r2SCAN+rVV10 gives ThNi3(01-18) surface in R-3m, No. 166 (spin polarization neglected) a specific surface energy of 2.01 J m-2.

r²SCAN gives the (0001) surface of Co2Ge3 in P-3m1 a specific surface energy of 0.75 J m-2.

GGA-PBEsol gives Ti3Ta2Ir3O(0001) surface in P6_3/mcm, No. 193 a specific surface energy of 2.40 J m-2.

r²SCAN predicts that the (10-10) surface of Ti2Mo2GeC3 in P63/mmc has a specific surface energy of 1.86 J m-2.

r²SCAN gives TiTaFeCoAs2(021) surface in Pmm2, No. 25 (spin polarization neglected) (remark: may be polar) a specific surface energy of 2.35 J m-2.

r2SCAN+rVV10 gives a (0001) slab of BSe (boron monoselenide) in P-62c, No. 190 a specific surface energy of 0.12 J m-2.

r²SCAN gives Pt3Ga2GeSi3(121) surface in Pcca, No. 54 a specific surface energy of 0.97 J m-2.

r²SCAN predicts that a (20-21) slab of ScAlO3 (scandium aluminate) in P6_3/mmc, No. 194 has a specific surface energy of 1.56 J m-2.

r²SCAN gives the (0001) surface of Zr2BN in R-3m a specific surface energy of 2.28 J m-2.

r²SCAN predicts that PdAu6In(112) surface in I4/mmm, No. 139 has a specific surface energy of 0.97 J m-2.

r²SCAN gives MgIr2(20-23) surface in P6_3/mmc, No. 194 a specific surface energy of 2.00 J m-2.

r²SCAN predicts that CaCo2Pt2(101) surface in I4/mmm, No. 139 has a specific surface energy of 1.09 J m-2.

r2SCAN+rVV10 gives the (001) surface of (SF6)(F2) in P-1 a specific surface energy of 0.09 J m-2.

r²SCAN gives TaTeI3(130) surface in C2/c, No. 15 a specific surface energy of 0.04 J m-2.

r²SCAN predicts that Ga2AlN3(116) surface in I-4m2, No. 119 has a specific surface energy of 2.19 J m-2.

r²SCAN predicts that Li2Ta5Os3Ir3Al2Sn3(111) surface in C2, No. 5 (remark: may be polar) has a specific surface energy of 2.13 J m-2.

r²SCAN predicts that Y2OsIr3(11-23) surface in R-3m, No. 166 has a specific surface energy of 2.12 J m-2.

r²SCAN gives HfCoGa5(112) surface in P4/mmm, No. 123 (spin polarization neglected) a specific surface energy of 1.05 J m-2.

r²SCAN gives CrCoB(100) surface in Pnma, No. 62 a specific surface energy of 3.05 J m-2.

r²SCAN gives TiRhSi(112) surface in Pnma, No. 62 a specific surface energy of 2.12 J m-2.

r²SCAN predicts that the (101) surface of CuBe2GaSe4 in I-42m has a specific surface energy of 0.58 J m-2.

r²SCAN predicts that TiFe2Co2Ni(001) surface in P4/nmm, No. 129 has a specific surface energy of 2.56 J m-2.

r2SCAN+rVV10 predicts that Sn7Te8(101) surface in P4/mmm, No. 123 has a specific surface energy of 0.36 J m-2.

r2SCAN+rVV10 gives Pt8CuAg15(20-1) surface in Cm, No. 8 a specific surface energy of 1.51 J m-2.

r²SCAN gives a (100) slab of K2S2O7 (potassium pyrosulfate) in C2/c, No. 15 a specific surface energy of 0.16 J m-2.

r²SCAN predicts that YAgBr4(100) surface in Cmmm, No. 65 has a specific surface energy of 0.06 J m-2.

r²SCAN gives V3WRe4OsAl(102) surface in I4/mmm, No. 139 a specific surface energy of 3.56 J m-2.

r²SCAN predicts that Mg4Zn7O11(111) surface in Cc, No. 9 (remark: may be polar) has a specific surface energy of 1.43 J m-2.

r²SCAN predicts that FeAl7Nb8O32(001) surface in Pm, No. 6 has a specific surface energy of 0.86 J m-2.

r2SCAN+rVV10 predicts that LiCl·H2O(011) surface in Pmma, No. 51 has a specific surface energy of 0.32 J m-2.

r2SCAN+rVV10 predicts that Sr2PdO3(001) surface in Immm, No. 71 has a specific surface energy of 0.89 J m-2.

GGA-PBEsol predicts that ZrRuBeSi(100) surface in F-43m, No. 216 (remark: may be polar) has a specific surface energy of 1.62 J m-2.